Calculated properties

HSE predicts that monoclinic Ca2 Cd1 S2 Se2 Zn1 (space group Pm) (superlattice period 2 + 2) has a volume of 29 Å³/atom. mTASK predicts that Ba4CuAuAs2 (space group P4/mmm) (1 + 1 superlattice) has a hole mass (harmonic mean over directions) of 0.237 m_e. GGA-PBEsol gives Rb2Zn2AsP (space group P-6m2) (1 + 1 superlattice) a transverse speed of sound in a polycrystal of 2.451 km/s and an elastic Debye temperature of 270.3 K. r²SCAN gives Co2HfSiGe (space group P4/mmm) (2 + 2 superlattice) a formation energy of -0.5 eV/atom. r²SCAN gives ZrCuGa (space group P63/mmc) a volume of 16 Å³/atom. HSE predicts that cubic Laves phase HfCr2 has a computed band gap of 0.0 eV. DFT-LDA predicts that TiMoS2Te2 (space group P3m1) has a density of states within about 0.4 eV of the Fermi level of 0.457 states/eV per atom. PET-OMat-S (machine-learned potential) gives SrNiCuAu (space group Pc) (2 + 2 superlattice) a shear modulus (Hill average) of 22.83 GPa, a Young's modulus (Hill average) of 60.46 GPa, a Poisson's ratio (Hill average) of 0.324, a longitudinal speed of sound in a polycrystal of 3.325 km/s, a transverse speed of sound in a polycrystal of 1.696 km/s and an elastic Debye temperature of 204.2 K. PET-OMAD-S (machine-learned potential) gives orthorhombic Ga2 S2 Se2 Zn1 (space group Cmm2) (superlattice period 1 + 1) an elastic Debye temperature of 303.0 K. HSE predicts that tetragonal Al2 Bi2 Sn1 (space group I4/mmm) (remark: doubtful: it includes the strain energy of another functional's geometry) has a formation energy of 0.2 eV/atom. DD-PBE0 predicts that cubic calcium fluoride has a computed band gap of 12.5 eV. Experimentally, it has a band gap of 12.0 eV (approximate value). r²SCAN predicts that rhombohedral Er2 Ga1 Ir3 (space group R-3m) has a volume of 18 Å³/atom. GGA-PBEsol gives rhombohedral cadmium germanium phosphide (space group R3m) a density of states within about 0.4 eV of the Fermi level of 0.268 states/eV per atom. GGA-PBEsol predicts that trigonal C2 Fe3 Ni3 (space group P312) (superlattice period 2 + 2) has a reflectance at 589 nm of 54.33 %, a refractive index at 589 nm of 2.806, an extinction coefficient at 589 nm of 3.177, a refractive index at 193 nm of 1.409 and an extinction coefficient at 193 nm of 2.055. SG4 gives MgCd2Ga (space group Cmcm) (remark: doubtful: it includes the strain energy of another functional's geometry) a formation energy of 0.0 eV/atom. HSE gives trigonal Ag1 Al2 Au1 S4 (space group P3m1) (superlattice period 1 + 1) a formation energy of -0.7 eV/atom.